Calculated properties

Task: estimate the HSE06 result for tetragonal InRu2Y3 [P4/mmm, no. 123] (+2% strain applied along the [100] axis).
Answer: calculated band gap 0.00 eV

Task: estimate the optPBE-vdW result for RhCo3Ni2Ga6 [I4/mmm].
Answer: net magnetic moment μ 0.13 μB/atom